cubic indium oxide, N incorporated on the O sublattice paired with Ti incorporated on the In sublattice, q = +1, S = 1/2, 6-fold coordinated In site with a mean O–In distance of 2.19 Å, approximate C1 symmetry by HSE06 (remark: this charge is never the stable one) -> N↑ − N↓ summed over all In atoms 0.00 electrons, N↑ − N↓ summed over all N atoms 0.82 electrons, N↑ − N↓ summed over all O atoms 0.21 electrons, N↑ − N↓ summed over all Ti atoms -0.03 electrons
ZB indium phosphide, Se incorporated on the P sublattice paired with an In-site vacancy, q = -1, S = 1/2, approximate Cs symmetry by r²SCAN on HSE06 geometries -> N↑ − N↓ summed over all In atoms 0.03 electrons, N↑ − N↓ summed over all P atoms 0.97 electrons, N↑ − N↓ summed over all Se atoms 0.00 electrons